Task: estimate the r2SCAN result for PbSi4C5 (R3m) ((0001) in-plane biaxial strain of -3.6%, no out-of-plane cell relaxation) (remark: doubtful: the gap is so narrow that the bands may be inverted).
Answer: hole mass (harmonic mean over directions) 0.587 m_e